First-principles data

Calculations on Ti$_3$Pt$_2$NiGe$_3$ (P3m1) with r2SCAN meta-GGA yield an electron effective mass m* of 1.97 mₑ.
With r2SCAN meta-GGA, we obtain for Pb3P2Se6 (P-3) an electron effective mass m* of 0.40 mₑ.
With optB88-vdW, we obtain for IrSi (P63/mmc) a C$_{13}$ of 140.3 GPa, a C$_{33}$ of 461.0 GPa, a C$_{44}$ of 120.2 GPa, a Poisson's ratio (Hill) of 0.345, a polycrystalline longitudinal sound velocity of 5.121 km/s and a transverse wave speed c$_T$ in a polycrystalline solid of 2.490 km/s.
With N12, we obtain for Ag$_2$CuInS$_4$ (C2) a calculated band gap of 0.00 eV.